First-principles data

r2SCAN gives fluorine substituting for oxygen in amorphous indium gallium zinc oxide (In:Ga:Zn = 1:2:1) (at an O site originally bonded to Ga at 1.82 Å, Ga at 1.85 Å, Ga at 2.09 Å) (remark: a learned potential made the glass; not checked against measurements; one site in one model; the ion has left its site, so it's more like an interstitial near a neutral vacancy) a (−/+) charge transition level below the CBM of -0.39 eV.
r2SCAN gives self-trapped holes (a peroxide at charge +2) in amorphous Ga-Zn oxide (Ga:Zn = 1:2) (on atoms within a few Å of an O site at the top of the valence band, originally bonded to Ga at 1.82 Å, Zn at 1.90 Å, Zn at 1.92 Å) (remark: a learned potential made the glass; not checked against measurements, and a related check on crystals missed; one site in one model; the holes would rather be in the valence band) a (0/2+) charge transition level below the CBM of 1.67 eV and a (0/2+) charge transition level above the VBM of -0.11 eV.
r2SCAN predicts that interstitial O in amorphous InGaZnO4 (cooled at 270 K/ps) (at a site where it rests at charge 0 as a peroxide ion, with O bonded to In at 2.16 Å, In at 2.19 Å, Zn at 2.37 Å, and O bonded to Zn at 1.96 Å, Zn at 2.06 Å) (remark: a learned potential made the glass; not checked against measurements, and a related check on crystals missed; the RPA puts such levels lower in energy; one site in one model) has a (2−/0) charge transition level below the CBM of 0.76 eV.
DD-PBE0 predicts that nitrogen substituting for oxygen in amorphous indium gallium zinc oxide (In:Ga:Zn = 3:2:1) (at an O site originally bonded to Ga at 1.98 Å, Ga at 2.11 Å, In at 2.12 Å, In at 2.19 Å) (remark: a learned potential made the glass; not checked against measurements, and a related check on crystals missed; a single hole may be bound too weakly; one site in one model) has a (0/+) charge transition level below the CBM of 1.50 eV, a (−/0) charge transition level below the CBM of 1.39 eV, a (0/+) charge transition level above the VBM of 1.76 eV and a (−/0) charge transition level above the VBM of 1.87 eV.
HSE06 (relaxed in HSE06) predicts that fluorine substituting for oxygen in amorphous indium gallium zinc oxide (In:Ga:Zn = 1:3:2) (at an O site originally bonded to Ga at 1.89 Å, Zn at 1.99 Å, Zn at 1.99 Å, Zn at 2.00 Å) (remark: a learned potential made the glass; not checked against measurements; one site in one model; the ion has left its site, so it's more like an interstitial near a neutral vacancy; includes a lasting rearrangement of the glass) has a (−/+) charge transition level below the CBM of -0.59 eV.
r2SCAN gives an interstitial O2 molecule in amorphous In-Ga oxide (In:Ga = 1:2) (at a site beside a void where it rests at charge 0 as a triplet O2 molecule, with O bonded to no metal, and O bonded to no metal) (remark: a learned potential made the glass; not checked against measurements, and a related check on crystals missed; one site in one model; includes a lasting rearrangement of the glass) a (2−/0) charge transition level below the CBM of 0.85 eV and a (2−/−) charge transition level below the CBM of 0.72 eV.
HSE06 gives O interstitial in 5:1:3 (In:Ga:Zn) amorphous In-Ga-Zn oxide (at a site where it rests at charge 0 as a peroxide ion, with O bonded to Zn at 2.02 Å, Zn at 2.10 Å, In at 2.23 Å, and O bonded to Zn at 2.00 Å, In at 2.31 Å) (remark: a learned potential made the glass; not checked against measurements, and a related check on crystals missed; a single hole may be bound too weakly; one site in one model) a (−/0) charge transition level below the CBM of 0.68 eV, a (2−/−) charge transition level below the CBM of 1.02 eV, a (−/0) charge transition level above the VBM of 1.42 eV and a (2−/−) charge transition level above the VBM of 1.08 eV.
HSE06 (relaxed in HSE06) predicts that nitrogen substituting for oxygen in amorphous indium gallium zinc oxide (In:Ga:Zn = 2:1:3) (at an O site originally bonded to Ga at 1.87 Å, Zn at 1.97 Å, Zn at 2.02 Å, Zn at 2.20 Å) (remark: a learned potential made the glass; not checked against measurements, and a related check on crystals missed; one site in one model) has a (0/+) charge transition level below the CBM of 0.77 eV, a (−/0) charge transition level below the CBM of 0.81 eV, a (−/+) charge transition level above the VBM of 1.50 eV, a (0/+) charge transition level above the VBM of 1.52 eV and a (−/0) charge transition level above the VBM of 1.48 eV.
HISS gives a self-trapped-hole peroxide center with net charge +2 in amorphous In-Zn mixed oxide ([In]:[Zn] = 2:1) (on atoms within a few Å of an O site at the top of the valence band, originally bonded to Zn at 1.98 Å, Zn at 1.98 Å, In at 2.09 Å, In at 2.21 Å) (remark: a learned potential made the glass; not checked against measurements, and a related check on crystals missed; one site in one model) a (0/2+) charge transition level below the CBM of 1.70 eV and a (0/2+) charge transition level above the VBM of 0.99 eV.
DD-PBE0 gives an interstitial O2 molecule in amorphous In-Zn oxide (In:Zn = 1:5) (at a site beside a void where it rests at charge 0 as a triplet O2 molecule, with O bonded to Zn at 2.35 Å, Zn at 2.46 Å, and O bonded to Zn at 2.43 Å) (remark: a learned potential made the glass; not checked against measurements, and a related check on crystals missed; one site in one model) a (2−/0) charge transition level below the CBM of 0.98 eV, a (−/0) charge transition level below the CBM of 1.03 eV and a (2−/−) charge transition level below the CBM of 0.92 eV.
HSE06 (relaxed in HSE06) gives N_O in amorphous In-Ga oxide (In:Ga = 1:5) (at an O site originally bonded to Ga at 1.80 Å, Ga at 1.85 Å, Ga at 1.95 Å) (remark: a learned potential made the glass; not checked against measurements, and a related check on crystals missed; one site in one model) a (0/+) charge transition level below the CBM of 1.95 eV, a (−/0) charge transition level below the CBM of 0.89 eV, a (−/+) charge transition level above the VBM of 1.79 eV, a (0/+) charge transition level above the VBM of 1.26 eV and a (−/0) charge transition level above the VBM of 2.33 eV.
DD-PBE0 gives F on O's site in amorphous In-Ga-Zn oxide (In:Ga:Zn = 4:1:1) (at an O site originally bonded to In at 2.12 Å, In at 2.15 Å, In at 2.17 Å, In at 2.20 Å) (remark: a learned potential made the glass; not checked against measurements; one site in one model; includes a lasting rearrangement of the glass) a (−/+) charge transition level below the CBM of -0.74 eV.